Calculations on zinc on the titanium site in tetragonal O₃SrTi (charge -1, spin 1/2, about C1 symmetry, nucleus: Ti with 6 O at 1.86 to 2.04 Å, 1.96 Å from the atom with the most spin) with HSE06 (remark: this charge is never the stable one; some of the distortion may be the host's own) yield a net p spin on the atom (in its PAW sphere) of -0.003 electrons and a net d spin on the atom (in its PAW sphere) of -0.035 electrons.

Calculations on B on Si's site next to N on O's site in HfSiO4 in I41/amd (charge +3, spin 1/2, about C1 symmetry, nucleus: O with 1 Si at 1.63 Å and 2 Hf at 2.10 to 2.39 Å, 2.81 Å from the atom with the most spin) with HSE06 yield a net p spin on the atom (in its PAW sphere) of 0.010 electrons.

With HSE06, we obtain for manganese on the titanium site in rutile O₂Ti in P4₂/mnm (charge -2, spin 5/2, about D2h symmetry, nucleus: O with 2 Ti at 1.85 to 1.88 Å and 1 Mn at 2.11 Å, 2.11 Å from the atom with the most spin, mean of 4 alike) a net p spin on the atom (in its PAW sphere) of 0.008 electrons.

With HSE06, we obtain for silver on the hafnium site in HfO₄Zr in Pc (polar orthorhombic phase, Hf and Zr in alternate (001) planes, charge 0, spin 1/2, about C1 symmetry, nucleus: O with 2 Zr at 2.09 to 2.10 Å, 1 O at 2.20 Å, 1 Ag at 2.53 Å and 1 Hf at 2.69 Å, with the most spin) a net p spin on the atom (in its PAW sphere) of 0.492 electrons.